| Compound | System | Functional | Remark | Mean static electronic polarizability [Å³] |
|---|---|---|---|---|
| gaseous Si(OMe)3(OAc) | name: (acetato)trimethoxysilane | ωB97M-V without VV10//ωB97X-D3(BJ) | not checked against measurements | 15.0 |
| gaseous AuMe | name: methylgold | ωB97M-V without VV10//ωB97X-D3(BJ) | not checked against measurements | 7.50 |
| gaseous InF3(CO) | name: carbonyltrifluoroindium | ωB97M-V without VV10//ωB97X-D3(BJ) | not checked against measurements | 6.40 |
| gaseous SnMe2(vinyl) | name: dimethyl(vinyl)tin | ωB97M-V without VV10//ωB97X-D3(BJ) | not checked against measurements | 14.7 |
| gaseous SnCl(OH)3 | name: chlorotrihydroxotin | ωB97M-V without VV10//ωB97X-D3(BJ) | not checked against measurements | 9.32 |
| gaseous Si(NH2)3 | name: triamidosilicon | ωB97M-V without VV10//ωB97X-D3(BJ) | not checked against measurements | 9.52 |
| gaseous WF5 | name: tungsten pentafluoride | ωB97M-V without VV10//ωB97X-D3(BJ) | not checked against measurements | 6.20 |
| gaseous SiMe3 | name: trimethylsilyl radical | ωB97M-V without VV10//ωB97X-D3(BJ) | not checked against measurements | 10.8 |
| gaseous Mo(C2H4) | name: (ethylene)molybdenum | ωB97M-V without VV10//ωB97X-D3(BJ) | not checked against measurements | 12.8 |
| gaseous SF5Cl | name: chloropentafluorosulfur | ωB97M-V without VV10//ωB97X-D3(BJ) | not checked against measurements | 6.57 |
| gaseous BCl2(acac) | name: (acetylacetonato)dichloroborane | ωB97M-V without VV10//ωB97X-D3(BJ) | not checked against measurements | 16.5 |
| gaseous B(iPr)Cl2 | name: dichloro(isopropyl)borane | ωB97M-V without VV10//ωB97X-D3(BJ) | not checked against measurements | 11.8 |
| gaseous PbS2 | name: lead disulfide | ωB97M-V without VV10//ωB97X-D3(BJ) | not checked against measurements | 13.4 |
| gaseous AsClBr | name: bromochloroarsenic | ωB97M-V without VV10//ωB97X-D3(BJ) | not checked against measurements | 10.1 |
| gaseous ZrCl4 | name: zirconium tetrachloride | ωB97M-V without VV10//ωB97X-D3(BJ) | not checked against measurements | 14.3 |
| gaseous InH2(OSiMe3) | name: dihydrido(trimethylsiloxo)indium | ωB97M-V without VV10//ωB97X-D3(BJ) | not checked against measurements | 15.1 |
| gaseous SiCl(OH) | name: chloro(hydroxo)silicon | ωB97M-V without VV10//ωB97X-D3(BJ) | not checked against measurements | 7.20 |
| gaseous SnH2(vinyl) | name: dihydrido(vinyl)tin | ωB97M-V without VV10//ωB97X-D3(BJ) | not checked against measurements | 10.7 |
| gaseous Y(SH)3 | name: tris(sulfanyl)yttrium | ωB97M-V without VV10//ωB97X-D3(BJ) | not checked against measurements | 16.3 |
| gaseous MgCl(NHMe) | name: chloro(methylamido)magnesium | ωB97M-V without VV10//ωB97X-D3(BJ) | not checked against measurements | 8.82 |
| gaseous GaH2(NMe2) | name: (dimethylamido)dihydridogallium | ωB97M-V without VV10//ωB97X-D3(BJ) | not checked against measurements | 9.99 |
| gaseous WOCl4(NCMe) | name: (acetonitrile)tetrachlorooxotungsten | ωB97M-V without VV10//ωB97X-D3(BJ) | not checked against measurements | 20.5 |
| gaseous InH2(NHMe) | name: dihydrido(methylamido)indium | ωB97M-V without VV10//ωB97X-D3(BJ) | not checked against measurements | 9.21 |
| gaseous ReBr | name: rhenium monobromide | ωB97M-V without VV10//ωB97X-D3(BJ) | not checked against measurements; a ground state's spin is unsure | 10.8 |